At the RPBE//rev-vdW-DF2 level, dissociation of adsorbed MoOBr into MoBr* and O* on Si-terminated Mo3Si(110) (remark: this method puts whole depositions too far uphill) shows a reaction energy for separately adsorbed reactants and products of 0.29 eV. According to r2SCAN+rVV10, the reaction [C2H5O]* + MoO2Cl2 → Cl* + [C2H5O]MoO2Cl at a full inhibitor layer of ethanol (bound by EtOH + OH* → C2H5O* + H2O; 5.9 per nm²) on OH-terminated amorphous HfO2 (6.7 OH nm⁻²) (slab cell with a surface area of 1.19 nm²) (remark: not checked against measurements; one patch of a glass that a learned potential made) has an overall energy change of reaction from isolated reactants to isolated products of -0.27 eV. According to r2SCAN+rVV10//rev-vdW-DF2, SiFCH3(ads) → SiCH3(ads) + F(ads) on Si-terminated tetragonal WSi2(112) (remark: not checked against measurements) has a reaction energy for separately adsorbed reactants and products of -0.34 eV. At the rev-vdW-DF2 level, the surface reaction RhF6* + Al* ⟶ RhF5* + AlF* on the Rh(111) slab (remark: this method puts whole depositions too far uphill) shows a reaction energy for separately adsorbed reactants and products of -3.33 eV. According to r2SCAN+rVV10//rev-vdW-DF2, C2H6* → 2 CH3* on Hf/N-terminated HfN(100) (remark: not checked against measurements; the program warned about an electronic state) has a reaction energy for separately adsorbed reactants and products of -0.85 eV. According to optB88-vdW//r2SCAN+rVV10, the reaction O-H* + SiPh(OMe)3 → O-SiPh(OMe)2* + MeOH (SiPh(OMe)3 = trimethoxy(phenyl)silane) on amorphous SiO2 with 4.1 OH per nm² (1.45 nm² cell) (remark: not checked against measurements; one patch of a glass that a learned potential made; the slab has a lower form) has a reaction energy before product desorption, relative to the separated reactants of -1.71 eV, an overall energy change of reaction from isolated reactants to isolated products of -1.18 eV and an E_des of the gaseous product of 0.54 eV. At the rev-vdW-DF2 level, the surface reaction CHCHCHCO* + O* ⟶ CCHCHCO* + OH* on the Ru(0001) slab (remark: not checked against measurements) shows a reaction energy for separately adsorbed reactants and products of 0.37 eV. At the r2SCAN+rVV10 level, the reaction N-H* + SnCl4 → N-SnCl3* + HCl on a-Si3N4 slab terminated by NH2 (4.3 nm⁻²) and NH (4.3 nm⁻²) (slab cell with a surface area of 1.16 nm²) (remark: not checked against measurements; its edge-sharing tetrahedra may be unusually reactive; one patch of a glass that a learned potential made; the slab has a lower form) shows a reaction energy before product desorption, relative to the separated reactants of -0.88 eV, an overall energy change of reaction from isolated reactants to isolated products of -0.47 eV and an E_des of the gaseous product of 0.41 eV. According to optB88-vdW//r2SCAN+rVV10, the reaction MoO2Cl2 → MoO2Cl* + Cl* at a full inhibitor layer of 3-hexyne (bound by hexyne → C6H9* + ½ H2; 2.7 per nm²), less one molecule per cell, on clean Cu(111) surface (slab cell with a surface area of 1.48 nm²) (remark: not checked against measurements; the inhibitors move aside, over an unknown barrier) has a reaction energy before product desorption, relative to the separated reactants of -1.67 eV. According to optB88-vdW//rev-vdW-DF2, CH3CH2CH3* → CH3CH2CH2* + H* on Ru/Si-terminated RuSi(110) with the CsCl structure (remark: not checked against measurements) has a reaction energy for separately adsorbed reactants and products of 0.62 eV. According to rev-vdW-DF2, CHNH(ads) → HCN(ads) + H(ads) on hexagonal MoSi2(10-11) (Si termination) (remark: not checked against measurements) has a reaction energy for separately adsorbed reactants and products of 0.03 eV. At the RPBE//rev-vdW-DF2 level, the reaction Mo(C6H6)2* → Mo(C6H6)* + C6H6* on Mo(110) (remark: this method puts whole depositions too far uphill) shows a reaction energy for separately adsorbed reactants and products of -2.46 eV. At the RPBE//rev-vdW-DF2 level, the reaction SiCl* + H* → HCl* + Si* on Si-terminated TiSi(210) (axes b < c < a) (remark: not checked against measurements) shows a reaction energy for separately adsorbed reactants and products of 0.80 eV. According to RPBE//r2SCAN+rVV10, the etch step *Al + *OH + HF(g) + HF(g) → *Al-F + HF(g) + H2O(g) (HF turning OH into H2O, with a second HF as the proton's relay) on AlN(0001) with 75% of the top-layer Al atoms terminated by OH and 25% by H2O (1.00 nm² slab model) (remark: not checked against measurements; the polar slab has an unscreened field; the surface is metastable, as it has a lower form) has an energy of reaction for the most favourable site examined, with reactants and products at infinite separation of -0.63 eV. According to r2SCAN+rVV10//rev-vdW-DF2, Ta(NH3)F4* dissociation into TaF4* + NH3* on the nitrogen-terminated (10-11) surface of ε-TaN (remark: this method puts whole depositions too far uphill) has a reaction energy for separately adsorbed reactants and products of -0.58 eV. According to ωB97M-V//r2SCAN+rVV10, the reaction OH* + EtSH → SEt* + H2O (surface group's replacement) on hydroxyl-terminated hexagonal La2O3(0001) with a surface OH density of 10.0 nm⁻² (lateral cell area of 1.20 nm²) (remark: not checked against measurements; the product isn't quite the equation's) has a reaction energy after desorption of the gaseous product, relative to the separated reactants of -0.25 eV, a ΔE_rxn from the separated reactants to the adsorbed products, prior to desorption of -0.76 eV and a desorption energy of the gas-phase product of 0.51 eV. According to optB88-vdW//rev-vdW-DF2, dissociation of adsorbed CO2 into CO* and O* on Si-terminated CoSi2(111) (remark: not checked against measurements) has a reaction energy for separately adsorbed reactants and products of -0.30 eV. According to rev-vdW-DF2//r2SCAN+rVV10, the reaction HfI4 → HfI4* (between the inhibitors) at a full inhibitor layer of bis(dimethylamino)dimethylsilane (bound by SiMe2(NMe2)2 → SiC4H12N* + C2H6N*; 1.3 per nm²) on clean W(110) surface (slab cell with a surface area of 1.48 nm²) (remark: not checked against measurements; the inhibitors move aside, over an unknown barrier) has a reaction energy before product desorption, relative to the separated reactants of -1.31 eV. At the RPBE//r2SCAN+rVV10 level, the reaction SiMe3(NMe2) → SiMe3* + NMe2* (dissociative adsorption) on Nb(110) clean surface (lateral cell area of 1.23 nm²) (remark: not checked against measurements) shows an energy of the product relative to the separated reactants of -0.10 eV. According to PBE0-D3(BJ) on r2SCAN+rVV10 geometries, the reaction Si-N + HF → Si-F + H-N of one molecule with one Si-N bond in silicon-rich amorphous SiN:H containing 13 at.% hydrogen (modeled as Si52N56H16) (at a typical 1.75 Å bond making Si–N–Si angles of 118° and 127°, target Si bonded to 4 N, leaving N to 3 Si) (remark: the same calculation in r2SCAN+rVV10 missed its lab check on reaction energies; the glass is a bond-switching model; the attacked bond doesn't fully break) has an energy of reaction from the separated gas molecule and glass, negative when energetically favored of 0.71 eV. According to RPBE//rev-vdW-DF2, the reaction Al(Me-amd)(CH3)* → Al(CH3)* + Me-amd* on Al-terminated RuAl(100) (Me-amd: N,N'-dimethylacetamidinate) (remark: this method puts whole depositions too far uphill) has a reaction energy for separately adsorbed reactants and products of 0.09 eV. According to RPBE//rev-vdW-DF2, the reaction H2* + Cl* → HCl* + H* on Si-terminated C49-TiSi2(021) (axes a < c < b) (remark: not checked against measurements) has a reaction energy for separately adsorbed reactants and products of 0.74 eV. According to RPBE//rev-vdW-DF2, the reaction SiI* → I* + Si* on Si-terminated MnP-type RhSi(011) (axes b < a < c) (remark: not checked against measurements) has a reaction energy for separately adsorbed reactants and products of -0.01 eV. At the RPBE//rev-vdW-DF2 level, Ir(CH2CHCH)(CO)3* dissociation into Ir(CO)3* and CH2CHCH* on the Al/Ir-terminated IrAl(110) surface (remark: this method puts whole depositions too far uphill) shows a reaction energy for separately adsorbed reactants and products of -0.47 eV.